Calculations on ordered Zr$_{0.8}$Ti$_{0.2}$N [#87] with DFT-PBEsol yield a density of states within about 0.2 eV of the Fermi level of 0.387 states/eV per atom, a shear modulus (Hill average) of 162.2 GPa, a Young's modulus (Hill average) of 405.4 GPa, an elastic constant C11 of 541.0 GPa, an elastic constant C12 of 152.6 GPa and an elastic constant C13 of 114.7 GPa.
With DFT-PBEsol, we obtain for a (11-20)-oriented hexagonal close-packed Ni surface (7.3 Å thick film) a density of states within about 0.2 eV of the Fermi level of 1.706 states/eV per atom, a spin polarisation near the Fermi level of -82.55 % and a largest spin moment on one atom of 0.814 μB.